DFT results

The (11-20) surface of TaNiSi in R-3m (5.8 Å film) was studied in r2SCAN, where its work function equals 4.37 eV.

Within r2SCAN, the (10-10) Sc3RuRh2Ga3 surface in P-62m (18.9 Å thick film) is found to have a work function of 3.88 eV.

A (10-10)-oriented film of Ba2TiMnSe6 (film thickness ~12 Å) was studied in r2SCAN (remark: not the ground state), where its work function equals 4.16 eV.

Within PBEsol, the (001) Hf3CoGe2 surface in Pnma (15.4 Å thick film) is found to have a work function of 4.24 eV.

A (0001)-oriented film of TiZn3 (ca. 8 Å thick, outermost zinc exchanged for silver) was studied in r2SCAN, where its work function equals 4.64 eV.

Within HISS, the (100) surface of Mg2Pd5Al in Pbam (10.8 Å film) is found to have a work function of 4.07 eV.

Within LDA, the (110) NbW surface in P4/nmm (11.2 Å thick film) is found to have a work function of 4.17 eV.

Within optB88-vdW, the (010) CsRbTlSb surface in Imm2 (9.3 Å thick film) is found to have a work function of 2.37 eV.

the (100) Pt5Zn2Al surface in Pbam (5.4 Å thick film) was studied in PBEsol, where its work function equals 4.91 eV.

Within rMS-RPBEl, a (110)-oriented film of Pd2InAl (ca. 9 Å thick, outermost aluminum exchanged for hafnium) is found to have a work function of 3.98 eV.

the (100) V9W surface in P21/m (14.0 Å thick film) was studied in r2SCAN+SOC, where its work function equals 3.91 eV.

The (101) surface of FeRh3Al2 in P4/mmm (11.2 Å film) was studied in N12, where its work function equals 3.89 eV.

Within PBEsol, a (101)-oriented film of TaAu (thickness ≈ 12 Å, indexed as {111} in the underlying cubic cell, V substituted for the outermost Ta) is found to have a work function of 4.64 eV.

Within HSE06, a (10-10)-oriented film of RuZn2Si (film thickness ~10 Å, plane indexed on the ordered lattice, Fe replacing the outermost Ru atoms) (remark: doubtful: the result may owe much to the strain of another method's geometry) is found to have a work function of 3.71 eV.

Within PBEsol, the (100) In3Ga2Sn2 surface in C2/m (10.2 Å thick film) is found to have a work function of 4.05 eV.

Within r2SCAN+rVV10, the (001) surface of Zr2Ti2C3 in C2/m (5.3 Å film) is found to have a work function of 3.53 eV.